DFT results

Q: What does r2SCAN+rVV10 give for the etch step (*Si)SiH2(OH) + HF(g) → *SiH + SiH2F(OH)(g) (HF breaking the last Si-Si back bond) on Si(111) with one H on each top Si atom (1.15 nm² cell)?
A: The equilibrium length of the newly formed Si-H bond in the optimized product structure is 1.50 Å.